First-principles data

CdSe2 [Pa-3], on the lattice of CuSe2 by PBEsol => nearest-neighbor distance averaged over all atoms 2.375 Å, Cd-site bond length averaged over the 6 nearest neighbours 2.542 Å
Hf<sub>2</sub>Si<sub>3</sub>C<sub>3</sub>Sn<sub>2</sub> [R3m], using the Pb<sub>2</sub>Si<sub>3</sub>C<sub>3</sub>Sn<sub>2</sub> cell parameters by LDA => nearest-neighbor distance averaged over all atoms 2.223 Å, mean distance between the Hf site and its first-shell neighbors 3.138 Å